formula  system  theory  remark  result
loss of one H atom from adsorbed CH4 to the surface, forming CH3* and H*, on Si-terminated Mo3Si(110)  -  harmonic transition-state theory on rev-vdW-DF2  this method missed its lab check on barriers; the barrier may be too low, as DFT didn't follow the whole path  log10 of the forward rate constant in s⁻¹ (200 °C) -0.2; log10 of the forward rate constant in s⁻¹ (300 °C) 1.5; log10 of the forward rate constant in s⁻¹ (400 °C) 2.7; log10 of the backward rate constant in s⁻¹ (300 °C, per site at unit coverages) 5.2; log10 of the reaction probability per collision from the gas (300 °C) -9.8
reaction of [Au(H2O)2]⁺ with C3H4N2 in water to give [Au(C3H4N2)(H2O)]⁺ and H2O  ligand, in any protonation state: imidazole  ωB97M-V/SMD//B3LYP-D4 with 12 explicit outer waters plus a DLPNO-CCSD(T) correction found without them  the same calculation in ωB97M-V/SMD missed its lab check; the method's mean absolute error on like measurements is 2.3 log units  log10 of the binding constant at 25 °C 11.1